First-principles data

1. ZnGa2O4 (Cmcm): HSE06 density 6.737 g/cm³, mean distance to the nearest neighbour 1.973 Å, lattice constant a 2.876 Å, lattice constant b 9.521 Å, lattice constant c 9.681 Å, mean distance from the Ga site to its 6 nearest neighbours 1.997 Å [expt.: ZnGa2O4 (Fd-3m): density = 6.1544 g/cm³]
2. Al3InN3P (P3m1): r²SCAN lattice constant a 3.380 Å, lattice constant c 11.24 Å, density 4.015 g/cm³, mean distance to the nearest neighbour 1.985 Å
3. GeSi5 (P3m1), -0.75% biaxial strain in the (0001) plane: LDA volume 19.9 Å³/atom
4. In3ZnPTe2Se2 (P1): DSH calculated band gap 1.81 eV
5. MoWTa2C4 (Pmm2): HSE06 density of states within about 0.2 eV of the Fermi level 0.372 states/eV per atom
6. SnPb5Se3Te3 (P3m1): GFN1-xTB (tight binding) bulk modulus 98 GPa
7. Y3LaO (P4/mmm): PBEsol volume 24.3 Å³/atom
8. Mn4Fe3Ni (P4/mmm): MACE-MPA-0 (machine-learned potential) formation energy 0.05 eV/atom
9. Zn2Si (Fm-3m): HISS elastic constant C44 49.25 GPa, Poisson's ratio (Hill average) 0.293, longitudinal speed of sound in a polycrystal 5.074 km/s, transverse speed of sound in a polycrystal 2.747 km/s, elastic Debye temperature 355.6 K
10. Ti2ZnMg3O8 (R-3m): PBEsol calculated band gap 3.74 eV
11. GaAlIn2S4 (Cm), +1% biaxial strain in the (010) plane: r²SCAN volume 24.4 Å³/atom
12. Zr2SnS2Se4 (C2): r²SCAN+rVV10 formation energy -1.22 eV/atom
13. K2Li2PtO4 (C2/m), +0.5% uniaxial strain along [001]: HSE06 (remark: without LO-TO splitting) highest zone-center phonon 713 cm-1
14. GaCoPdSc (F-43m): PBEsol (remark: not the ground state) elastic constant C12 134.0 GPa, elastic constant C44 73.83 GPa, largest spin moment on one atom 0.755 μB, Drude plasma energy (mean over directions) 4.496 eV, resistivity times mean free path, ρλ (mean over directions) 11.71 10⁻¹⁶ Ω m², Poisson's ratio (Hill average) 0.367
15. Al6Ir2CoTi3 (Cmmm), at 10 GPa: PBEsol density of states within about 0.4 eV of the Fermi level 0.619 states/eV per atom
16. ScCsGeBr6 (P312): r²SCAN (remark: doubtful) electron effective mass 8.11 m_e